DFT results

compound  case  functional  remark  result
HF-dosed fluorinated α-Al₂O₃(0001), 15.3 bridging F/nm² before dosing and 2.9 HF/nm² adsorbed  periodic surface cell, 1.37 nm² in area  r2SCAN+rVV10  a rebuilt layer, which a real surface needn't reach  mean Bader charge of lifted surface O bonded to 2 H from the added atoms, before modification -1.72 e; mean Bader charge after the modification, lifted surface O bonded to 2 H of the added atoms -1.31 e; mean d(O–Al) of intact back bonds before modification (lifted surface O bearing 2 added H) 1.919 Å; final mean length of the O–Al back bonds that survive modification, for surface O lifted and bonded to 2 added H 1.908 Å
F/RuAl(110) with 12.0 F atoms nm⁻² adsorbed on the originally clean surface  periodic surface cell, 1.00 nm² in area  r2SCAN+rVV10  a rebuilt layer, which a real surface needn't reach; r2SCAN+rVV10's magnetism here may be an artefact  average Bader charge, before surface modification, on surface Al atoms that receive 1 added F 1.72 e; average Bader charge on surface Al atoms with 1 added F, after surface modification 2.06 e; initial mean bond distance to back-bonded Ru neighbours, intact bonds, for surface Al that takes up 1 added F 2.572 Å; mean interatomic distance along intact Al–Ru back bonds in the modified surface, for surface Al binding 1 added F 2.572 Å
rearranged form of bare C54-TiSi2(001), after adsorbing 7.7 Cl per nm²  periodic surface cell, 1.57 nm² in area  r2SCAN+rVV10  a rebuilt layer, which a real surface needn't reach  average Bader charge, before surface modification, on surface Si atoms that receive 1 added Cl -0.60 e; average Bader charge on surface Si atoms with 1 added Cl, after surface modification -0.04 e; mean length of the intact back bonds to Si, Ti before the modification (surface Si bonded to 1 Cl of the added atoms) 2.599 Å; mean length of the intact back bonds to Si, Ti after the modification (surface Si bonded to 1 Cl of the added atoms) 2.673 Å
initially bare Ir(111), after adsorbing 7.9 Br per nm²  0.76 nm² cell  r2SCAN+rVV10  -  average Bader charge, before surface modification, on surface Ir atoms that receive 1 added Br -0.07 e; average Bader charge on surface Ir atoms with 1 added Br, after surface modification 0.07 e; mean Ir–Ir back-bond length before modification, for back bonds that stay intact, surface Ir bonded to 1 of the added Br 2.699 Å; mean Ir–Ir back-bond length after modification, intact back bonds of surface Ir bonded to 1 added Br 2.702 Å
initially clean (101̄0) facet of wurtzite-phase ZnO with HF adsorbed to an areal density of 8.9 × 10¹⁴ cm⁻²  periodic surface cell, 1.34 nm² in area  r2SCAN+rVV10  a rebuilt layer, which a real surface needn't reach  mean Bader charge of lifted surface Zn bonded to 3 F from the added atoms, before modification 1.24 e; mean Bader charge after the modification, lifted surface Zn bonded to 3 F of the added atoms 1.43 e
slab of GaN(0001) passivated with OH on ¾ of its uppermost Ga atoms and H₂O on the remaining ¼, at an added HCl coverage of 1.9 per nm²  periodic surface cell, 1.05 nm² in area  r2SCAN+rVV10  a rebuilt layer, which a real surface needn't reach; the polar slab has an unscreened field; the starting surface has a lower form  average Bader charge, before surface modification, on surface Ga atoms that receive 1 added Cl 1.74 e; average Bader charge on surface Ga atoms with 1 added Cl, after surface modification 1.67 e; initial mean bond distance to back-bonded N neighbours, intact bonds, for surface Ga that takes up 1 added Cl 1.948 Å; mean interatomic distance along intact Ga–N back bonds in the modified surface, for surface Ga binding 1 added Cl 1.936 Å
monoclinic HfO₂ (1̄11), hydroxylated to 2.3 terminal and 2.3 bridging OH per nm², with 0.8 HF adsorbed per nm²  periodic surface cell, 1.31 nm² in area  r2SCAN+rVV10  -  average Bader charge, before surface modification, on surface Hf atoms that receive 1 added F 2.72 e; average Bader charge on surface Hf atoms with 1 added F, after surface modification 2.78 e; initial mean bond distance to back-bonded O neighbours, intact bonds, for surface Hf that takes up 1 added F 2.113 Å; mean interatomic distance along intact Hf–O back bonds in the modified surface, for surface Hf binding 1 added F 2.180 Å
HF/hydroxylated m-ZrO₂(1̄11), θ(HF) = 1.5 nm⁻², bridging OH before adsorption 4.5 nm⁻²  periodic surface cell, 1.33 nm² in area  r2SCAN+rVV10  a rebuilt layer, which a real surface needn't reach  average Bader charge, before surface modification, on surface Zr atoms that receive 1 added F 2.67 e; average Bader charge on surface Zr atoms with 1 added F, after surface modification 2.70 e; initial mean bond distance to back-bonded O neighbours, intact bonds, for surface Zr that takes up 1 added F 2.177 Å; mean interatomic distance along intact Zr–O back bonds in the modified surface, for surface Zr binding 1 added F 2.177 Å
S adsorbed on clean Al(111), coverage 3.6 nm⁻²  periodic surface cell, 0.83 nm² in area  r2SCAN+rVV10  -  average Bader charge, before surface modification, on surface Al atoms that receive 1 added S 0.01 e; average Bader charge on surface Al atoms with 1 added S, after surface modification 0.64 e; mean Al–Al back-bond length before modification, for back bonds that stay intact, surface Al bonded to 1 of the added S 2.833 Å; mean Al–Al back-bond length after modification, intact back bonds of surface Al bonded to 1 added S 2.842 Å
Br adsorbed on clean Ru(0001), coverage 11.9 nm⁻²  periodic surface cell, 0.76 nm² in area  r2SCAN+rVV10  a rebuilt layer, which a real surface needn't reach  mean Bader charge of lifted surface Ru bonded to 5 Br from the added atoms, before modification -0.06 e; mean Bader charge after the modification, lifted surface Ru bonded to 5 Br of the added atoms 0.90 e
initially bare Mo(110), after adsorbing 14.3 H per nm²  0.84 nm² cell  r2SCAN+rVV10  -  average Bader charge, before surface modification, on surface Mo atoms that receive 3 added H -0.07 e; average Bader charge on surface Mo atoms with 3 added H, after surface modification 0.41 e; mean Mo–Mo back-bond length before modification, for back bonds that stay intact, surface Mo bonded to 3 of the added H 2.695 Å; mean Mo–Mo back-bond length after modification, intact back bonds of surface Mo bonded to 3 added H 2.712 Å
restructured clean β-Ga₂O₃(010) after O-to-Cl exchange of 7.3 O nm⁻² at 2 Cl per O removed  periodic surface cell, 1.37 nm² in area  r2SCAN+rVV10  a rebuilt layer, which a real surface needn't reach  average Bader charge, before surface modification, on surface Ga atoms that receive 1 added Cl 1.97 e; average Bader charge on surface Ga atoms with 1 added Cl, after surface modification 1.94 e; initial mean bond distance to back-bonded O neighbours, intact bonds, for surface Ga that takes up 1 added Cl 1.951 Å; mean interatomic distance along intact Ga–O back bonds in the modified surface, for surface Ga binding 1 added Cl 1.910 Å
initially clean amorphous InGaZnO₄ after adsorption of 1.7 HBr/nm²  periodic surface cell, 1.16 nm² in area  r2SCAN+rVV10  a rebuilt layer, which a real surface needn't reach; one patch of a glass that a learned potential made  average Bader charge, before surface modification, on surface Ga atoms that receive 1 added Br 1.89 e; average Bader charge on surface Ga atoms with 1 added Br, after surface modification 1.78 e; initial mean bond distance to back-bonded O neighbours, intact bonds, for surface Ga that takes up 1 added Br 1.881 Å; mean interatomic distance along intact Ga–O back bonds in the modified surface, for surface Ga binding 1 added Br 1.851 Å
O/TiN(100) with 22.4 O atoms nm⁻² adsorbed on the originally clean surface  periodic surface cell, 0.71 nm² in area  r2SCAN+rVV10  a rebuilt layer, which a real surface needn't reach; the slab may be too thin  average Bader charge, before surface modification, on surface Ti atoms that receive 1 added O 1.78 e; average Bader charge on surface Ti atoms with 1 added O, after surface modification 2.04 e; initial mean bond distance to back-bonded N neighbours, intact bonds, for surface Ti that takes up 1 added O 2.110 Å; mean interatomic distance along intact Ti–N back bonds in the modified surface, for surface Ti binding 1 added O 2.144 Å
initially bare α-quartz SiO2(0001), closed by siloxane bridges, after replacing 4.9 O per nm² by 2 F each  1.44 nm² cell  r2SCAN+rVV10  a rebuilt layer, which a real surface needn't reach  average Bader charge, before surface modification, on surface Si atoms that receive 2 added F 3.34 e; average Bader charge on surface Si atoms with 2 added F, after surface modification 3.38 e; initial mean bond distance to back-bonded O neighbours, intact bonds, for surface Si that takes up 2 added F 1.606 Å; mean interatomic distance along intact Si–O back bonds in the modified surface, for surface Si binding 2 added F 1.606 Å
initially bare AlN(10-10), after adsorbing 2.2 HBr per nm²  0.93 nm² cell  r2SCAN+rVV10  -  average Bader charge, before surface modification, on surface Al atoms that receive 1 added Br 2.43 e; average Bader charge on surface Al atoms with 1 added Br, after surface modification 2.48 e; initial mean bond distance to back-bonded N neighbours, intact bonds, for surface Al that takes up 1 added Br 1.810 Å; mean interatomic distance along intact Al–N back bonds in the modified surface, for surface Al binding 1 added Br 1.875 Å